Calculated properties

We ran AM05 on CrOF2 [C2/c] and found that its largest local magnetic moment (spin contribution) is 1.959 μB.

When TiMoS4 (titanium molybdenum sulfide) [P-6m2] (+2% biaxial strain in the (0001) plane) is calculated with rev-vdW-DF2, the density of electronic states g(E) within roughly 0.2 eV on either side of the Fermi level is 0.360 states/eV per atom, the strain-induced change in total energy is 9.960 meV/atom and the average in-plane stress (σxx + σyy)/2 (tensile > 0) is 4.419 GPa.

We ran PET-MAD-S 1.6 (machine-learned potential) on Pt2WMoNbSi6 [P1] (P1 order with 100% unlike pairs) and found that its volume is 14.5 Å^3/atom.

When La2AlO2 (lanthanum aluminum oxide) [I4/mmm] is calculated with DFT-PBEsol, the density of electronic states g(E) within roughly 0.2 eV on either side of the Fermi level is 0.991 states/eV per atom.